1. Be2HgMgTe4 (space group P3m1, #156): PBEsol incompressibility 46 GPa